Task: estimate the r2SCAN+rVV10 with HSE06 band edges result for Th₃N₄(011̄5) with a GaP(110) overlayer, lattice match 3.
Answer: VBO (GaP relative to Th₃N₄) -0.613 eV and CBO (GaP relative to Th₃N₄) -0.635 eV

Task: estimate the r2SCAN+rVV10 with HSE06 band edges result for RbI(110) with a K₂S(110) overlayer.
Answer: VBO (K₂S relative to RbI) 1.50 eV and CBO (K₂S relative to RbI) 0.254 eV